DFT results

At the r²SCAN+rVV10 level, W(CO)6-adsorbed α-cristobalite SiO2 (101) surface, 4.9 single silanol groups/nm² (coverage 0.61 per nm², intact) shows a net Bader charge on the adsorbate of -0.01 e and a vacuum level shift on adsorption of 0.02 eV.